Calculated properties

An N atom (bonded to 3 Ga at 1.84 to 1.86 Å; 2.6 Å from the defect's centre; 0.9 Å into the GaN from the interface at the N face (000-1) of GaN) at interstitial H (charge -1; 1.0 Å into the amorphous Si3N4 from the interface at the N face (000-1) of GaN) in a stack of Si3N4 on the polar faces of GaN was studied in HSE06 (remark: one small model of the interface), where its N IAO charge (ground state) equals -0.93 e.